Within r²SCAN+D3(BJ)-ATM, W₃S₅Se (P3m1) is found to have a mean electron mass of 0.43 m_e.
ordered Cs₁.₅K₀.₅AuP (Pm) was studied in SOGGA11, where its mean electron mass equals 0.44 m_e.
Within r2SCAN, K₂LiP (R3m) is found to have a mean electron mass of 0.23 m_e.
ordered Sc₀.₆In₀.₂Al₀.₂N (Imm2) was studied in r2SCAN (remark: doubtful), where its mean electron mass equals 0.63 m_e.
Within mBEEF, AcCuTeO6 (P312) is found to have a mean electron mass of 1.46 m_e.
Sr₆SnO₈ (Fm3̄m) was studied in r2SCAN, where its mean electron mass equals 0.40 m_e.
RbCdSbF₆ (P312) was studied in r²SCAN+D3(BJ)-ATM, where its mean electron mass equals 1.08 m_e.
ordered ZnSi₀.₇₅Ge₀.₂₅N₂ (P1) was studied in PBEsol, where its mean electron mass equals 0.29 m_e.
BaSrScTaO₆ (Cm) was studied in PBEsol, where its mean electron mass equals 0.64 m_e.
CsC₄N₃ (P1̄) was studied in r2SCAN, where its mean electron mass equals 4.09 m_e.
Sb₂ZrO₅ (Cmc2₁) was studied in optB86b-vdW, where its mean electron mass equals 0.72 m_e.
Cs₃BS₂O (Pm) was studied in r²SCAN+D3(BJ), where its mean electron mass equals 0.74 m_e.
BaSnSb₂O₈ (P3̄m1) was studied in r²SCAN+D3(BJ)-ATM, where its mean electron mass equals 0.37 m_e.
Within PBEsol+D3(BJ), Zn₇S₆Te (Imm2) is found to have a mean electron mass of 0.15 m_e.
Within LDA, Cs₂LiSb (F4̄3m) is found to have a mean electron mass of 0.16 m_e.
AgAl₃Sb₂Te₂ (P4̄m2) was studied in MGGAC, where its mean electron mass equals 0.39 m_e.